Simulation summary

We ran r²SCAN on monoclinic SrZrSbAsO₈ in Cm (remark: doubtful: the cell and its end members may not have kept one structure) and found that its mixing enthalpy with respect to C2/m SrZrAs₂O₈ and C2/m SrZrSb₂O₈ is 51.28 meV/atom.